DFT results

With PBE0-D3(BJ)/SMD//B3LYP-D4, we obtain for the aqueous cleavage of the Si-Cl bond of Si(OSiH3)2(OH)-Cl (a cluster model of SiO2 with leftover Cl) by water (helped by HF) (3 extra explicit H2O, [etchant] = 1 M, associative pathway) (remark: this method missed its lab check) an activation free energy at 25 °C (largest rise from the reactants or any earlier minimum) of 51.6 kJ mol⁻¹ and a decadic logarithm of the Eyring–Polanyi rate per bond in s⁻¹ at 25 °C with etchant at 1 mol dm⁻³ of 3.7.